PBEsol gives CsAgLi2Sn2S4 (Cm) a ⟨d⟩ from the Ag site to its 14 NNs of 3.335 Å.